First-principles data

We ran PBEsol on the band of the bend of OH bonded to two Al and Ru (the 2nd highest in wavenumber of 3 such; one mode per cell) at the reacting site after the step O-H* + RuCp2 → O-Ru(C5H5)* + CpH on OH-terminated α-Al<sub>2</sub>O<sub>3</sub>(0001) with 15.3 bridging OH nm⁻² (1.4 nm² cell) (remark: not checked against measurements; the product may have lower forms) and found that its infrared intensity (per cell, field normal to the surface) is 18 km/mol.